C3H5N9 [P-1], -3% biaxial strain in the (001) plane
functional: rVV10
remark: doubtful
hole conductivity effective mass (directional harmonic mean): 5.296 mₑ